First-principles data

According to r2SCAN meta-GGA, S at the Σ9 (221)[1-10] symmetric tilt grain boundary in fcc Ag (substituting on the most compressed Ag site, one solute atom per 0.76 nm²) (remark: this method missed its lab check) has a segregation energy from a substitutional site in bulk Ag (negative if bound) of 0.06 eV.